Calculated properties

1. intermetallic SrLaIn (P6_3/mmc): PET-MAD-S 1.6 (machine-learned potential) formation energy -0.5 eV/atom
2. intermetallic Ti4Ta4W3 (C2/m): r2SCAN+SOC (remark: doubtful: it includes the strain energy of another functional's geometry) formation energy 0.0 eV/atom
3. intermetallic Nb4Ru (R-3m): r2SCAN formation energy -0.2 eV/atom
4. intermetallic Zr4CoPd (P4/mcc): PBEsol formation energy -0.4 eV/atom
5. W2Sn2TeS7 (P1): r2SCAN+rVV10 formation energy -0.4 eV/atom
6. Ca6SeTe5 (C2/m): HSE06 formation energy -1.9 eV/atom
7. intermetallic MgCd5Y3Ag3 (Imm2): HSE06 formation energy -0.3 eV/atom
8. Sc4Zr2Al2SiC (I4/mmm): r2SCAN formation energy -0.4 eV/atom